Simulation summary

PBEsol run on SnIn [C2/m] finished: mean distance from the Sn site to its 10 nearest neighbours = 3.322 Å
PBEsol run on In2CuSnAu2 [C2, monoclinic] finished: mean distance from the Sn site to its 10 nearest neighbours = 3.030 Å